Computed values

Formula	Symmetry	measured	Theory	Result
TaS$_2$	P6$_3$/mmc, No. 194	density = 6.86 g/cm³ (hexagonal); TaS2 (phase not stated): cohesive energy = 5.87 eV per atom	r²SCAN	calculated density 6.61 g cm⁻³; cohesion energy 5.82 eV atom⁻¹; DOS at the Fermi level 0.55 per eV per atom
Nb2SnSb3	Fmm2	-	r2SCAN+rVV10	calculated density 8.46 g cm⁻³; cohesion energy 4.50 eV atom⁻¹; DOS at the Fermi level 0.531 per eV per atom
Ag3I2Cl	R3m	-	r2SCAN+D4	calculated density 6.01 g cm⁻³; formation energy with respect to competing phases 35 meV per atom
BaN$_2$	Pnma, No. 62	-	r2SCAN+D3	calculated density 5.01 g cm⁻³; formation energy with respect to competing phases 27 meV per atom; DOS at the Fermi level 0.59 per eV per atom
K$_2$Ga$_2$As$_2$O$_7$	Imm2, No. 44	-	r²SCAN	calculated density 3.41 g cm⁻³; formation energy with respect to competing phases 23 meV per atom; cohesion energy 4.36 eV atom⁻¹
Ti$_3$InH	R$\bar{3}$m, No. 166	-	r²SCAN	calculated density 5.94 g cm⁻³; cohesion energy 4.05 eV atom⁻¹; DOS at the Fermi level 0.704 per eV per atom
GeO2	P-31m	GeO2 (phase not stated): density = 4.228 g/cm³ (298 K); GeO2 (rutile, P42/mnm): cohesive energy = 340.9 kcal/mol	r²SCAN	calculated density 6.34 g cm⁻³; cohesion energy 4.88 eV atom⁻¹
LaRhGe	P213	-	r²SCAN	calculated density 7.66 g cm⁻³; formation energy with respect to competing phases 24 meV per atom; cohesion energy 5.38 eV atom⁻¹; DOS at the Fermi level 0.29 per eV per atom
LiBr$_3$·2H$_2$O	P1, No. 1	-	r2SCAN+rVV10	calculated density 2.82 g cm⁻³; cohesion energy 3.09 eV atom⁻¹
IrI3F2	C2/m, #12	-	rev-vdW-DF2	calculated density 6.86 g cm⁻³; formation energy with respect to competing phases 38 meV per atom; DOS at the Fermi level 0.32 per eV per atom
CaTl$_2$	P6$_3$/mmc, No. 194	-	r2SCAN+rVV10	calculated density 8.81 g cm⁻³; formation energy with respect to competing phases 1 meV per atom; cohesion energy 2.69 eV atom⁻¹; DOS at the Fermi level 0.21 per eV per atom
Cs$_6$OS$_2$	I4/m, No. 87	-	r2SCAN+rVV10	calculated density 4.54 g cm⁻³; cohesion energy 2.76 eV atom⁻¹
GeTaN$_3$	C2/m, No. 12	-	r²SCAN	calculated density 8.49 g cm⁻³; formation energy with respect to competing phases 89 meV per atom; cohesion energy 5.91 eV atom⁻¹
CaSn$_2$	R$\bar{3}$m, No. 166	-	r²SCAN	calculated density 4.88 g cm⁻³; cohesion energy 3.42 eV atom⁻¹; DOS at the Fermi level 0.169 per eV per atom
KHoTi$_2$O$_6$	Pmc2$_1$, No. 26	-	GGA-PBEsol	calculated density 5.78 g cm⁻³
HfSiSe	P4/nmm, No. 129	density = 8.65 g/cm³ (tetragonal, X-ray density)	r2SCAN+rVV10	calculated density 8.74 g cm⁻³; formation energy with respect to competing phases -62 meV per atom; cohesion energy 5.86 eV atom⁻¹; DOS at the Fermi level 0.09 per eV per atom
orthorhombic KH$_2$PO$_4$	-	KH2PO4 (tetragonal, I-42d): density = 2.3 g/cm³	r²SCAN	calculated density 2.34 g cm⁻³; formation energy with respect to competing phases -23 meV per atom; cohesion energy 4.48 eV atom⁻¹
CsSrAu4	P6/mmm	-	r²SCAN	calculated density 9.50 g cm⁻³; formation energy with respect to competing phases 2 meV per atom; cohesion energy 3.25 eV atom⁻¹; DOS at the Fermi level 0.25 per eV per atom
cubic perovskite CsSnF$_3$	-	-	r2SCAN+rVV10	calculated density 4.93 g cm⁻³; formation energy with respect to competing phases 140 meV per atom; cohesion energy 4.01 eV atom⁻¹
ScAlO3	R-3	ScAlO3 (perovskite, Pnma): density = 4.28 g/cm³	r²SCAN	calculated density 3.97 g cm⁻³; formation energy with respect to competing phases 69 meV per atom; cohesion energy 6.74 eV atom⁻¹
NaSrNiGa	Cmcm	-	r²SCAN	calculated density 3.37 g cm⁻³; formation energy with respect to competing phases 55 meV per atom; cohesion energy 2.84 eV atom⁻¹; DOS at the Fermi level 0.79 per eV per atom
RbPb$_4$CuTe$_5$	I$\bar{4}$, No. 82	-	r²SCAN	calculated density 7.07 g cm⁻³; formation energy with respect to competing phases 40 meV per atom; cohesion energy 2.99 eV atom⁻¹
V2O5	Fdd2	V2O5 (orthorhombic, Pmmn): cohesive energy = 3802 kJ/mol (atomization energy at 0 K); V2O5 (α, Pmmn): density = 3.4 g/cm³	r2SCAN+rVV10	calculated density 2.69 g cm⁻³; cohesion energy 5.87 eV atom⁻¹
LiNbO3-type MgSnO$_3$	-	-	r2SCAN+rVV10	calculated density 5.75 g cm⁻³; formation energy with respect to competing phases 0 meV per atom; cohesion energy 5.15 eV atom⁻¹